DFT results

the gas-phase reaction Ba(dmae)2 → Ba(dmae) + dmae (dmae: 2-dimethylaminoethoxo) was studied in ωB97M-V//PBE0-D3(BJ) (remark: not checked against measurements), where its bond dissociation enthalpy, ΔH_298 equals 438.2 kJ/mol, its ΔGr at 298 K and 1 bar equals 375 kJ/mol, its ΔGr at 500 K and 1 bar equals 329 kJ/mol and its ΔGr at 700 K and 1 bar equals 284 kJ/mol.
the gas-phase reaction ReI6 → ReI5 + I was studied in ωB97M-V//PBE0-D3(BJ) (remark: the functionals disagree widely; spin-contaminated; a species has a lower, rearranged form), where its bond dissociation enthalpy, ΔH_298 equals -4.5 kJ/mol, its ΔGr at 298 K and 1 bar equals -41 kJ/mol, its ΔGr at 500 K and 1 bar equals -69 kJ/mol and its ΔGr at 700 K and 1 bar equals -97 kJ/mol.
the gas-phase reaction MgCp(vinyl) → MgCp + vinyl was studied in ωB97M(2)//PBE0-D3(BJ) (remark: not checked against measurements), where its bond dissociation enthalpy, ΔH_298 equals 297.8 kJ/mol.
Within r2SCAN-D4//PBE0-D3(BJ), the gas-phase reaction AlCl3(OH2) → AlCl3 + H2O (remark: this method missed its lab check) is found to have a bond dissociation enthalpy, ΔH_298 of 112.9 kJ/mol.